DFT results

At the r2SCAN+rVV10 level, the etch step (*Si)3SiH + F2(g) → (*Si)3SiF + HF(g) (F2 replacing H) on Si(111), with one H on each top Si atom (1.15 nm² cell) shows a new Si–F bond length in the product of 1.62 Å.

At the BEEF-vdW on rescaled rev-vdW-DF2 geometries level, B in place of one Si atom 5.4 Å below the Si-terminated C49-TiSi2(021) surface (axes a < c < b) (remark: the same calculation in rev-vdW-DF2 missed its lab check on pure metals; the real surface would probably be partly covered by its own adatoms) shows a formation energy of substitutional B at the Si site relative to BH$_3$(g) − 3/2 H$_2$(g) and Si(s) of -0.38 eV.

At the r2SCAN meta-GGA level, a Ga atom (bonded to 4 O at 1.80 to 1.94 Å) in Ga-Zn-O in the amorphous phase (Ga:Zn at. ratio 2:1) (quenched structure 2, no defects) (remark: such values missed their lab check; a learned potential made the glass) shows a gallium-71 quadrupolar coupling C_Q of -27.7 MHz and an electric field gradient asymmetry parameter of 0.79.

At the rev-vdW-DF2 level, the reaction Si3H8* → SiH3SiH2SiH2* + H* on Si-terminated ZrSi2(021) (axes c < a < b) (remark: this method missed its lab check) shows an apparent activation energy relative to the gas-phase reactant of -0.64 eV.

According to r2SCAN meta-GGA, an O atom (bonded to 3 In; 3.20 Å from the defect) at interstitial H (charge -1; as a hydroxyl; nearest metals Zn at 2.5 Å, Zn at 2.6 Å, In at 2.6 Å, In at 2.6 Å and In at 2.8 Å) in In-Zn-O in the amorphous phase (In:Zn at. ratio 2:1) (remark: not checked against measurements; a learned potential made the glass; it may ionize in a larger cell; metals trap two of the electrons, and in HSE06 such forms are almost never as stable as charge +1; includes a lasting rearrangement of the glass; without the cell's charged background, about 0.2 eV higher per unit of positive charge; with the core hole its sign may differ) has an O 1s XPS binding energy shift (initial-state approximation) referenced to the mean of all O sites in the defect-free film of -0.34 eV and an initial-state O 1s core-level shift (CLS) from the same atom's binding energy in the pristine structure of -0.03 eV.

At the r2SCAN meta-GGA level, a free-standing (010) slab, 0.31 nm thick, of RhSi in Pnma, orthorhombic (d = 2 ML, current parallel to [100], T = 300 K) (remark: not checked against measurements; very sensitive to the Fermi level) shows a ballistic electrical conductance per unit transverse length of 1.50 G₀/nm, a specific ballistic conductance G$_b$/A of 0.376 ×10¹⁵ S/m², a bulk-normalized ballistic conductance per area of 3.21 and a conductivity ratio σ/σ$_{bulk}$ assuming equal, constant relaxation times of 6.74.

According to B3LYP-D4/C-PCM with no outer waters, [Ru(C$_6$H$_8$N$_3$O$_2$)(H$_2$O)$_3$]²⁺(aq) (octahedral, doublet, ligand bound by 1 amine N, 1 carboxyl O and 1 ring N, protonated at ring N; ligand, in any protonation state: L-histidinate) has a ruthenium–carboxyl oxygen bond length of 1.986 Å, a distance from the Ru center to the ligand's coordinated ring nitrogen of 2.012 Å, a Ru–N(amine) bond length of 2.065 Å, a minimum Ru–O(H2O) bond distance of 2.087 Å and a max. ruthenium–water bond length r(Ru–O$_w$) of 2.151 Å.

According to r2SCAN meta-GGA, a F atom occupying an O lattice site in ferroelectric orthorhombic HfO$_2$ (3-fold Hf-coordinated O site, mean distance 2.10 Å, total magnetic moment 0 μB for q = +1 and 1 μB for q = 0) (remark: one charge is never the lowest (negative U); the host itself traps this carrier about as well; this method missed its lab check) has an ε(+/0) − E$_v$ of 4.78 eV and an E$_c$ − ε(+/0) of 0.16 eV.